When the Na-vacancy pair (Na$_{Zn}$–V$_{Zn}$) in zinc blende ZnS (charge -1, atom: S with 1 S at 2.11 Å, 2 Zn at 2.40 Å and 1 Na at 2.61 Å, 2.0 Å from the defect) is calculated with PBEsol ΔSCF on r²SCAN geometries (remark: such values missed their lab check, which had only other elements), the S 2p core-level shift relative to the perfect crystal is 0.36 eV. We ran DFT (r2SCAN) on Janus monolayer SiGeSe$_2$ of SnS type with Si–Se in the top sublayer and Ge–Se in the bottom sublayer (in a form with the cell's two metals shifted opposite ways, on the polar form's lattice) (remark: not checked against measurements; the gap closes away from the polar form, so it's sensitive to the k-mesh) and found that its ΔE vs. the polar structure is 288.36 meV per 4-atom cell. When an In atom (bonded to 6 O at 2.06 to 2.26 Å) in a-In–Ga–Zn–O with cation ratio In:Ga:Zn = 4:1:1 (pristine structure from quench run 5) is calculated with DFT (r2SCAN) (remark: such values missed their lab check, which had only other elements; a learned potential made the glass), the ¹¹⁵In NMR quadrupolar coupling parameter C_Q is 211 MHz and the asymmetry η$_Q$ of the quadrupole coupling tensor is 0.57. We ran DFT (r2SCAN) on a silicon vacancy near the interface between SiO$_2$ and Si(001) in model 3 (in Si, 0.5 Å from interface 1, site coordinated by 4 Si, E$_F$ at the Si VBM, chemical potential referenced to Si) (remark: one site in one model; includes a wider rearrangement of the stack; its rebonding leaves an atom further out short of a bond; not checked against measurements) and found that its E$_f$ (q = -2) is 3.82 eV. We ran RPBE on a Fe monomer at a close-packed step on Mo(110) (remark: the same calculation in r2SCAN+rVV10 missed its lab check on barriers) and found that its activation energy for adatom hopping on the upper terrace is 0.408 eV, its hop barrier for an adatom attached at the step's foot, moving along the step is 0.452 eV, its energy barrier for an adatom at the upper step edge to hop down to the lower terrace is 0.854 eV, its Ehrlich-Schwoebel (ES) barrier, hopping mechanism, as descent saddle minus terrace saddle is 0.693 eV, its descent saddle-point energy for the exchange mechanism, relative to the upper-edge adsorption site is 0.830 eV and its saddle-point energy for step descent by exchange relative to the terrace-diffusion saddle point is 0.668 eV. When a C atom (bonded to H, 2 C and Ru, and to Hf of the surface; one of 2 alike) of intact adsorbed RuCp2 on pristine (001) facet of m-HfO$_2$ (adsorbed at a surface density of 0.95 × 10¹⁴ per cm²) is calculated with PBEsol ΔSCF on r²SCAN+rVV10 geometries (remark: not checked against measurements; the surface is metastable, as it has a lower form; a bond of the surface opens), the core-level C 1s binding-energy shift (relative to C bonded to H, 2 C and Ru in gaseous RuCp2) is 0.58 eV. We ran RPBE on r²SCAN geometries on one impact of a neutral 25 eV Ar atom on α-cristobalite SiO$_2$(101) bearing 4.9 single silanols per nm² plus 4.9 added HCl per nm² (0° incidence, line of flight 1.69 Å from H located 0.7 Å above the top and 1.79 Å from O located at the top, surface temperature 0 K, at the frame of greatest force on the projectile) (remark: not checked against measurements; one trajectory, not a mean) and found that its potential energy U, with U = 0 for the slab at rest and the projectile infinitely far away is 14.83 eV. When Ga_In substitutional defect at a 90° Shockley partial with P core in cubic indium monophosphide (InP) (F-43m, #216) (Burgers vector 1/6⟨112⟩, line along ⟨110⟩, glide plane (111), core structure: glide set, with the double-period reconstruction, one defect per 16.7 Å of line) is calculated with DFT (r2SCAN), the nearest-neighbor distance of Ga at the dislocation core, charge state 0 is 2.37 Å, the Löwdin charge on Ga at the dislocation core in charge state 0 is 0.15 e, the lowest-energy site to core center distance (q = 0) is 6.5 Å and the ΔV/V (Voronoi) of its most favorable site in the clean core (q = 0) is -3.4 %.